Computed values

* TlLiHgTe2 (space group I-4m2): PET-MAD-S 1.6 (machine-learned potential) minimum optical phonon frequency ω_min at the Γ point (imaginary modes negative) 10.49 cm^-1
* titanium cobalt germanide (TiCoGe) (space group P6_3mc, no. 186): HSE06 density of states within about 0.2 eV of the Fermi energy 0.604 states/eV per atom, shear modulus (VRH average) 71.64 GPa, polycrystalline Young's modulus (Hill) 189.2 GPa, polycrystalline Poisson's ratio ν (Hill average) 0.321, speed of sound (longitudinal, polycrystalline) 6.102 km s⁻¹, shear sound speed (polycrystalline) 3.135 km s⁻¹
* cesium vanadium chloride (CsVCl3) (space group P6_3/mmc, no. 194), +1.5% equibiaxial strain in (0001): M06-SX (remark: doubtful: the run may have ended in a false, metastable or unconverged electronic or spin state) net magnetization 0.50 μB/atom
* ruthenium phosphide (RuP4) (space group C222_1, no. 20): HSE06 conduction-band effective mass 0.33 m_e
* chalcopyrite-type ZnSiP2: GLLB-SC conduction-band effective mass 0.38 m_e [experiment: electron mass 0.11 m_e]
* Pb4Hf3RuO12 (space group P4/mmm): r2SCAN cell volume per atom 13.6 Å3/atom
* beryllium cadmium tin oxide (BeCdSnO4) (space group P-42_1m, no. 113): HSE06 density ρ 5.686 g cm⁻³, average distance from each atom to its closest neighbor 1.755 Å, lattice parameter along the a axis 5.024 Å, c-axis length 7.037 Å
* La-Au compound LaAu5 (space group F-43m, no. 216): vdW-DF-C09 minimum optical phonon frequency ω_min at the Γ point (imaginary modes negative) 28.60 cm^-1
* lutetium oxide (Lu2O3) (space group Cmcm, no. 63), -3% equibiaxial strain in (010): HSE06 power reflection coefficient at 589 nm 11.87 %, index of refraction n for 589 nm light 2.051, absorption index k at 589 nm 0.000, index of refraction n for 193 nm light 2.439, absorption index k at 193 nm 0.279 [experiment: unstrained Lu2O3 (C, Ia-3): refractive index 1.927 (at 589 nm)]
* lanthanum nickel copper silicide (La2Ni4CuSi3) (space group P-4m2, no. 115), -1% equibiaxial strain in (110): PBEsol cell volume per atom 15.6 Å3/atom
* Ti-Co-Cu compound Ti5Co4Cu (space group P4/mmm, no. 123): SevenNet-0 (machine-learned potential) (remark: without LO-TO splitting) highest-frequency Γ mode without LO–TO splitting 220 cm^-1
* indium gallium aluminum arsenide (In4GaAlAs6) (space group Cm, no. 8), -1.6% equibiaxial strain in (001): PBEsol strain energy 5.035 meV per atom, mean in-plane stress (negative in compression) -1.938 GPa